1. orthorhombic InS: PBE0 (remark: doubtful: the k-points may have missed a band edge, or a crossing of bands) calculated VBM–CBM gap 2.3 eV [experiment: band gap = 1.9 eV (orthorhombic)]
2. BaAl2SnO6 [R32]: HSE06@PBE calculated VBM–CBM gap 1.7 eV